DFT results

Formula & Space group & Case & Functional & Remark & Result \\
\hline
Ti$_6$C$_2$O & P4$_2$/mnm & - & DFT (r2SCAN) & - & lattice constant a 4.989 Å; lattice constant c 9.232 Å \\
Mg-Pd-In compound Mg$_2$Pd$_4$In$_3$ & P$\bar{3}$m1 & (11$\bar{2}$0) surface plane, 6.8 Å film & DFT (PBEsol) & - & surface energy 0.99 J/m² \\
LiBeAs & P63mc & (11-20) surface, 5.8 Å film & PBEsol+D3(BJ) & doubtful: it includes the strain energy of another functional's geometry & surface energy 1.50 J/m² \\
Ca3Co4Ga2 & C2/m & - & PET-OMat-S (machine-learned potential) & - & formation energy -0.17 eV per atom \\